First-principles data

| Crystal | Case | Functional | Remark | Harmonic normal-mode frequency [cm-1] |
|---|---|---|---|---|
| (101)-oriented alpha-cristobalite SiO2 with 4.9 Q3 Si-OH surface sites per nm² | band of the O-H stretch of OH bonded to Hf (the 3rd highest in wavenumber of 3 such; one mode per cell) at the reacting site before the step Hf-O-H* + Hf(NMe2)4 → Hf-O-Hf(NMe2)3* + HNMe2 (earlier: HfCl4 binds at O-H and loses Cl as HCl, then H2O replaces the grafted group's Cl with OH, releasing HCl (three times)), cell covering 1.6 square nanometres | PBEsol | such values missed their lab check in r2SCAN+rVV10 | 3709 |